Simulation summary

Compound & System & Functional & Remark & Result \\
\hline
Ru(cyclo[C(C(CH3)2)CHCHC(CH3)CHCH])(chd) adsorbed on Ru(0001) & chd: 1,3-cyclohexadiene & rev-vdW-DF2 & this method missed its lab check; a bond is so stretched that an adsorbate may be little more than its pieces; some starts fell apart, so it may be short-lived & formation energy (against Ru(s), CH4(g) and H2(g)) 12.37 eV \\
Al(N(CH3)3) adsorbed on Al-terminated RuAl(100) & - & optB88-vdW//rev-vdW-DF2 & the same calculation in rev-vdW-DF2 missed its lab check & formation energy (against Al(s), CH4(g), NH3(g) and H2(g)) 2.73 eV \\
SiCl$_3$ on (010)-oriented ScSi with a mixed Sc/Si terminating layer (crystal axes chosen so that c < a < b) & - & rev-vdW-DF2 & this method missed its lab check; the program warned about an electronic state; some starts fell apart, so it may be short-lived & formation energy (against HCl(g), SiH4(g) and H2(g)) -4.71 eV \\
an O vacancy near the interface of amorphous HfO2 on amorphous In2O3 & 0.0 Å into the amorphous HfO2 from interface 1, at a site bonded to 3 Hf + 1 In, Fermi level at the VBM of amorphous In2O3, against O2 molecules & DFT (r2SCAN) & one site in one model; a lower structure may be missing; not checked against measurements & formation energy (charge +2) 0.59 eV \\